Computed values

Sc6Mg2N (scandium magnesium nitride) (Fm-3m) by r²SCAN, for the best-conducting or the mean polarisation (remark: above a zero of ε1 at 0.19 eV that is too damped to count) → lowest plasmon energy (best-conducting or mean polarization) 12.24 eV
La-Zn-Sn compound La2Zn5Sn (Cmcm) by r²SCAN, for the best-conducting or the mean polarisation (remark: above a zero of ε1 at 1.09 eV that is too damped to count) → lowest plasmon energy (best-conducting or mean polarization) 12.70 eV
Ta3AlC2 (tantalum aluminum carbide) (P6_3/mmc) by r²SCAN, for the best-conducting or the mean polarisation (remark: above a zero of ε1 at 0.19 eV that is too damped to count) → lowest plasmon energy (best-conducting or mean polarization) 22.43 eV
Sc2TiIr5B2 (P4/mbm) by r²SCAN+rVV10, for the best-conducting or the mean polarisation (remark: above a zero of ε1 at 1.14 eV that is too damped to count) → lowest plasmon energy (best-conducting or mean polarization) 21.71 eV
MgZn2-type ScRe2 by r²SCAN, for the best-conducting or the mean polarisation (remark: above a zero of ε1 at 1.05 eV that is too damped to count) → lowest plasmon energy (best-conducting or mean polarization) 17.60 eV
alpha-Sr2CrO4 (I4/mmm) by r²SCAN, for the best-conducting or the mean polarisation → lowest plasmon energy (best-conducting or mean polarization) 0.83 eV
Sc-Zr-Os compound ScZrOs2 (Fm-3m) by r²SCAN, for the best-conducting or the mean polarisation → lowest plasmon energy (best-conducting or mean polarization) 1.39 eV
Cr5SiB2 (I4/mcm), wavelength: 350, thickness: 10 by PBEsol, for the best-conducting or the mean polarisation (remark: above a zero of ε1 at 1.61 eV that is too damped to count) → lowest plasmon energy (best-conducting or mean polarization) 23.10 eV
TlNbS2 (thallium niobium sulfide) (P-6m2) by r²SCAN, for the best-conducting or the mean polarisation (remark: above a zero of ε1 at 0.37 eV that is too damped to count) → lowest plasmon energy (best-conducting or mean polarization) 19.59 eV
Ti4Pd15Au (P4/mmm) by r²SCAN, for the best-conducting or the mean polarisation (remark: above a zero of ε1 at 0.57 eV that is too damped to count) → lowest plasmon energy (best-conducting or mean polarization) 8.97 eV
NbTe4 (niobium telluride) (P4/mcc) by r²SCAN+rVV10, for the best-conducting or the mean polarisation → lowest plasmon energy (best-conducting or mean polarization) 0.84 eV
Ga3Se4 (P-43m) by r²SCAN+rVV10, for the best-conducting or the mean polarisation → lowest plasmon energy (best-conducting or mean polarization) 1.38 eV
K-Ba-Ga compound KBaGa (P-3m1), wavelength: 633, thickness: 10 by PBEsol, for the best-conducting or the mean polarisation (remark: above a zero of ε1 at 1.30 eV that is too damped to count) → lowest plasmon energy (best-conducting or mean polarization) 7.43 eV
Ba2TmCu3O7 (Pmmm) by r²SCAN, for the best-conducting or the mean polarisation (remark: above a zero of ε1 at 0.91 eV that is too damped to count) → lowest plasmon energy (best-conducting or mean polarization) 19.37 eV
Sc3P2Te (P6_3/mmc) by r²SCAN, for the best-conducting or the mean polarisation (remark: above a zero of ε1 at 0.82 eV that is too damped to count) → lowest plasmon energy (best-conducting or mean polarization) 17.46 eV
La-Ga-Sn compound LaGaSn (Cmcm) by r²SCAN, for the best-conducting or the mean polarisation (remark: above a zero of ε1 at 2.23 eV that is too damped to count) → lowest plasmon energy (best-conducting or mean polarization) 12.51 eV
V-Mo-Mn compound V6MoMn (P4/mmm) by r²SCAN, for the best-conducting or the mean polarisation (remark: above a zero of ε1 at 1.42 eV that is too damped to count) → lowest plasmon energy (best-conducting or mean polarization) 10.64 eV
Na-Li-Cu compound NaLi6Cu6 (Immm) by r²SCAN, for the best-conducting or the mean polarisation → lowest plasmon energy (best-conducting or mean polarization) 8.17 eV
Y4S5 (I4/m), wavelength: 633, thickness: 10 by r²SCAN, for the best-conducting or the mean polarisation → lowest plasmon energy (best-conducting or mean polarization) 2.09 eV
Sc3SiTe2 (C2/m) by r²SCAN, for the best-conducting or the mean polarisation → lowest plasmon energy (best-conducting or mean polarization) 0.86 eV
D019 Ti3In (P6_3/mmc) by r²SCAN, for the best-conducting or the mean polarisation (remark: above a zero of ε1 at 0.11 eV that is too damped to count) → lowest plasmon energy (best-conducting or mean polarization) 14.44 eV
Rb2Sb3Te6 (C2/m), wavelength: 633, thickness: 10 by r²SCAN+rVV10, for the best-conducting or the mean polarisation (remark: above a zero of ε1 at 0.59 eV that is too damped to count) → lowest plasmon energy (best-conducting or mean polarization) 6.27 eV
Y-Ag-Zn compound Y4AgZn3 (R-3m) by r²SCAN+rVV10, for the best-conducting or the mean polarisation (remark: above a zero of ε1 at 1.36 eV that is too damped to count) → lowest plasmon energy (best-conducting or mean polarization) 12.46 eV
Tb-Os-Al compound Tb2Os2Al (Immm) by r²SCAN, for the best-conducting or the mean polarisation (remark: above a zero of ε1 at 2.68 eV that is too damped to count) → lowest plasmon energy (best-conducting or mean polarization) 15.63 eV